Calculated properties

[GGA-PBEsol] Ni2ScGe2 [I4/mmm]: elastic stiffness c33 = 217.0 GPa, elastic stiffness c44 = 53.43 GPa, unscreened plasma energy averaged over polarisation directions = 4.751 eV, ħω_p,ab = 4.128 eV, ωp ∥ c = 5.800 eV, direction-averaged ρλ = 9.283 10⁻¹⁶ Ω m²
[r²SCAN] Os3As2 [P-3m1]: elastic stiffness c33 = 275.9 GPa, elastic stiffness c44 = 94.32 GPa, isotropic Poisson ratio (VRH) = 0.361, polycrystalline longitudinal sound velocity = 4.694 km s⁻¹, polycrystalline shear wave velocity = 2.190 km s⁻¹, ΘD (elastic) = 294.0 K
[GGA-PBEsol] Ca2Pd3Zn [R-3m]: elastic stiffness c33 = 166.3 GPa, elastic stiffness c44 = 28.94 GPa, unscreened plasma energy averaged over polarisation directions = 4.256 eV, ħω_p,ab = 3.806 eV, ωp ∥ c = 5.036 eV, direction-averaged ρλ = 18.02 10⁻¹⁶ Ω m²
[GGA-PBEsol] TaW2N3 [R32]: elastic stiffness c33 = 779.1 GPa, elastic stiffness c44 = 163.7 GPa, unscreened plasma energy averaged over polarisation directions = 6.684 eV, ħω_p,ab = 6.533 eV, ωp ∥ c = 6.977 eV, direction-averaged ρλ = 7.143 10⁻¹⁶ Ω m²
[GGA-PBEsol] NbMoPd [P4/nmm]: elastic stiffness c33 = 322.6 GPa, elastic stiffness c44 = 74.45 GPa, isotropic Poisson ratio (VRH) = 0.352, polycrystalline longitudinal sound velocity = 5.660 km s⁻¹, polycrystalline shear wave velocity = 2.707 km s⁻¹, ΘD (elastic) = 360.9 K
[SG4] HfGaAl2 [P4/mmm]: elastic stiffness c33 = 155.8 GPa, elastic stiffness c44 = 64.11 GPa, unscreened plasma energy averaged over polarisation directions = 7.336 eV, ħω_p,ab = 7.286 eV, ωp ∥ c = 7.435 eV, direction-averaged ρλ = 8.791 10⁻¹⁶ Ω m²
[GGA-PBEsol] K5AuO2Se [P4/mmm]: elastic stiffness c33 = 71.42 GPa, elastic stiffness c44 = 7.71 GPa, isotropic Poisson ratio (VRH) = 0.297, polycrystalline longitudinal sound velocity = 3.581 km s⁻¹, polycrystalline shear wave velocity = 1.923 km s⁻¹, ΘD (elastic) = 211.2 K
[GGA-PBEsol] Ti4B2PSe [P-6m2]: elastic stiffness c33 = 302.3 GPa, elastic stiffness c44 = 151.4 GPa, isotropic Poisson ratio (VRH) = 0.247, polycrystalline longitudinal sound velocity = 7.608 km s⁻¹, polycrystalline shear wave velocity = 4.412 km s⁻¹, ΘD (elastic) = 612.7 K
[HSE] Zr2VMoGa2 [P-4m2]: elastic stiffness c33 = 299.7 GPa, elastic stiffness c44 = 97.47 GPa, isotropic Poisson ratio (VRH) = 0.328
[HSE12s] TaNbSi2C4 [P3m1]: elastic stiffness c33 = 426.7 GPa, elastic stiffness c44 = 64.00 GPa, isotropic Poisson ratio (VRH) = 0.290, polycrystalline longitudinal sound velocity = 7.464 km s⁻¹, polycrystalline shear wave velocity = 4.062 km s⁻¹, ΘD (elastic) = 586.9 K
[GGA-PBEsol] ZrCo2P2 [P-3m1]: elastic stiffness c33 = 298.8 GPa, elastic stiffness c44 = 105.3 GPa, unscreened plasma energy averaged over polarisation directions = 4.044 eV, ħω_p,ab = 3.833 eV, ωp ∥ c = 4.436 eV, direction-averaged ρλ = 10.12 10⁻¹⁶ Ω m²
[rVV10] ZrPt2Se6 [P-3m1]: elastic stiffness c33 = 40.98 GPa, elastic stiffness c44 = 18.73 GPa, isotropic Poisson ratio (VRH) = 0.249
[HSE] Y4CuZn [P4/mmm]: elastic stiffness c33 = 87.20 GPa, elastic stiffness c44 = 37.68 GPa, isotropic Poisson ratio (VRH) = 0.226, polycrystalline longitudinal sound velocity = 4.440 km s⁻¹, polycrystalline shear wave velocity = 2.641 km s⁻¹, ΘD (elastic) = 292.4 K
[DFT-LDA] CaRhP [P-6m2]: elastic stiffness c33 = 104.6 GPa, elastic stiffness c44 = 39.05 GPa, isotropic Poisson ratio (VRH) = 0.335, polycrystalline longitudinal sound velocity = 5.529 km s⁻¹, polycrystalline shear wave velocity = 2.753 km s⁻¹, ΘD (elastic) = 347.1 K
[rVV10] AsScSeTe2 [R-3m]: elastic stiffness c33 = 42.74 GPa, elastic stiffness c44 = 15.39 GPa, isotropic Poisson ratio (VRH) = 0.261
[GGA-PBEsol] Ti6PtTe2 [P-62m]: elastic stiffness c33 = 191.0 GPa, elastic stiffness c44 = 62.92 GPa, isotropic Poisson ratio (VRH) = 0.315, polycrystalline longitudinal sound velocity = 5.248 km s⁻¹, polycrystalline shear wave velocity = 2.729 km s⁻¹, ΘD (elastic) = 349.5 K
[HSE] Hf2Nb2Al3 [P6/mmm]: elastic stiffness c33 = 226.4 GPa, elastic stiffness c44 = 75.59 GPa, isotropic Poisson ratio (VRH) = 0.239, polycrystalline longitudinal sound velocity = 5.580 km s⁻¹, polycrystalline shear wave velocity = 3.267 km s⁻¹, ΘD (elastic) = 412.5 K
[GGA-PBEsol] Rh5Zn [P4/mmm]: elastic stiffness c33 = 346.4 GPa, elastic stiffness c44 = 159.1 GPa, isotropic Poisson ratio (VRH) = 0.276, polycrystalline longitudinal sound velocity = 6.027 km s⁻¹, polycrystalline shear wave velocity = 3.351 km s⁻¹, ΘD (elastic) = 467.4 K
[GGA-PBEsol] KNbTe2 [P-6m2]: elastic stiffness c33 = 87.63 GPa, elastic stiffness c44 = 24.71 GPa, isotropic Poisson ratio (VRH) = 0.261, polycrystalline longitudinal sound velocity = 3.772 km s⁻¹, polycrystalline shear wave velocity = 2.146 km s⁻¹, ΘD (elastic) = 235.8 K
[GGA-PBEsol] Hf2Ti3NbN6 [P-3m1]: elastic stiffness c33 = 476.4 GPa, elastic stiffness c44 = 214.5 GPa, isotropic Poisson ratio (VRH) = 0.251, polycrystalline longitudinal sound velocity = 7.542 km s⁻¹, polycrystalline shear wave velocity = 4.347 km s⁻¹, ΘD (elastic) = 661.9 K
[N12] MgZrZn [P4/nmm]: elastic stiffness c33 = 100.5 GPa, elastic stiffness c44 = 69.95 GPa, isotropic Poisson ratio (VRH) = 0.248, polycrystalline longitudinal sound velocity = 5.080 km s⁻¹, polycrystalline shear wave velocity = 2.939 km s⁻¹, ΘD (elastic) = 363.1 K
[HSE] Sc2HfN3 [P-3m1]: elastic stiffness c33 = 477.8 GPa, elastic stiffness c44 = 181.7 GPa, isotropic Poisson ratio (VRH) = 0.191, polycrystalline longitudinal sound velocity = 7.985 km s⁻¹, polycrystalline shear wave velocity = 4.937 km s⁻¹, ΘD (elastic) = 721.0 K
[GGA-PBEsol] Ag3In [P-6m2]: elastic stiffness c33 = 154.8 GPa, elastic stiffness c44 = 33.17 GPa, isotropic Poisson ratio (VRH) = 0.369, polycrystalline longitudinal sound velocity = 3.616 km s⁻¹, polycrystalline shear wave velocity = 1.645 km s⁻¹, ΘD (elastic) = 210.1 K
[GGA-PBEsol] CsNa2LaI6 [R3]: elastic stiffness c33 = 15.86 GPa, elastic stiffness c44 = 4.18 GPa, isotropic Poisson ratio (VRH) = 0.352, polycrystalline longitudinal sound velocity = 1.962 km s⁻¹, polycrystalline shear wave velocity = 0.938 km s⁻¹, ΘD (elastic) = 89.09 K
[GGA-PBEsol] NbMo2C2 [R-3m]: elastic stiffness c33 = 479.2 GPa, elastic stiffness c44 = 96.53 GPa, unscreened plasma energy averaged over polarisation directions = 5.737 eV, ħω_p,ab = 6.195 eV, ωp ∥ c = 4.690 eV, direction-averaged ρλ = 8.484 10⁻¹⁶ Ω m²
[GGA-PBEsol] CuHf2Sb3 [P-4m2]: elastic stiffness c33 = 180.7 GPa, elastic stiffness c44 = 46.33 GPa, isotropic Poisson ratio (VRH) = 0.289, polycrystalline longitudinal sound velocity = 4.143 km s⁻¹, polycrystalline shear wave velocity = 2.255 km s⁻¹, ΘD (elastic) = 271.2 K
[GGA-PBEsol] BaGa2SiN4 [I-42m]: elastic stiffness c33 = 151.4 GPa, elastic stiffness c44 = 69.35 GPa, isotropic Poisson ratio (VRH) = 0.320, polycrystalline longitudinal sound velocity = 6.198 km s⁻¹, polycrystalline shear wave velocity = 3.189 km s⁻¹, ΘD (elastic) = 454.4 K
[HSE] NbRh3Ga2 [P4/mmm]: elastic stiffness c33 = 359.1 GPa, elastic stiffness c44 = 116.6 GPa, isotropic Poisson ratio (VRH) = 0.308, polycrystalline longitudinal sound velocity = 5.872 km s⁻¹, polycrystalline shear wave velocity = 3.095 km s⁻¹, ΘD (elastic) = 426.5 K
[GGA-PBEsol] CaRh3InGe [P-6m2]: elastic stiffness c33 = 264.3 GPa, elastic stiffness c44 = 69.12 GPa, unscreened plasma energy averaged over polarisation directions = 5.177 eV, ħω_p,ab = 2.734 eV, ωp ∥ c = 8.089 eV, direction-averaged ρλ = 12.09 10⁻¹⁶ Ω m²
[GGA-PBEsol] Ti3ZnC2 [P63/mmc]: elastic stiffness c33 = 265.1 GPa, elastic stiffness c44 = 73.45 GPa, isotropic Poisson ratio (VRH) = 0.237, polycrystalline longitudinal sound velocity = 7.437 km s⁻¹, polycrystalline shear wave velocity = 4.368 km s⁻¹, ΘD (elastic) = 624.9 K
[GGA-PBEsol] Sr2Ir3Ge [R-3m]: elastic stiffness c33 = 214.1 GPa, elastic stiffness c44 = 34.38 GPa, unscreened plasma energy averaged over polarisation directions = 3.662 eV, ħω_p,ab = 3.608 eV, ωp ∥ c = 3.768 eV, direction-averaged ρλ = 16.26 10⁻¹⁶ Ω m²
[GGA-PBEsol] Ta3NbMo2C6 [P3m1]: elastic stiffness c33 = 563.2 GPa, elastic stiffness c44 = 262.8 GPa, isotropic Poisson ratio (VRH) = 0.244, polycrystalline longitudinal sound velocity = 7.333 km s⁻¹, polycrystalline shear wave velocity = 4.265 km s⁻¹, ΘD (elastic) = 639.5 K